Crystal	System	Method	Remark	Quadrupole coupling C_Q of ²H [MHz]	Field-gradient asymmetry η
non-crystalline InGaZnO<sub>4</sub>	H atom (of a hydroxyl; nearest O at 0.990 and 1.62 Å; its O has Zn at 1.98 Å (which has 4 O), In at 2.32 Å (6 O), In at 2.37 Å (7 O)) at interstitial H (charge -1; as a hydroxyl; nearest metals In at 2.6 Å, Zn at 2.6 Å, Ga at 2.7 Å, In at 2.7 Å and In at 2.7 Å)	DFT-r2SCAN	such values missed their lab check, which had only other elements; a learned potential made the glass; metals trap two of the electrons, and in HSE06 such forms are almost never as stable as charge +1	0.209	0.04